DFT results

Task: estimate the DFT (r2SCAN) result for F_i at the Ge/Si(001) heterointerface (sheet concentration of 1.69×10¹⁴ atoms/cm²).
Answer: E_seg (from bulk Si) -0.17 eV, E_seg (from bulk Ge) -0.04 eV and impurity energy in bulk germanium relative to bulk silicon -0.13 eV